First-principles data

According to PBEsol, the band of the Ge-H stretch of GeH bonded to two Ge and two Si (one mode per cell) at the reacting site after the step GeH3* → GeH* + H2(g) (at two bonded surface atoms (Ge-GeH3 and Ge-H)) on (110)-oriented silicon with hydrogen surface termination outside the reaction site (A_cell = 1.3 nm²) (remark: not checked against measurements; the product may have lower forms) has a per-cell infrared absorption intensity for light polarized normal to the surface of 3.6 km/mol.